DFT results

L10 NiPd in P4/mmm by DFT-LDA (remark: doubtful: it includes the strain energy of another functional's geometry) -> E_form 0.11 eV/atom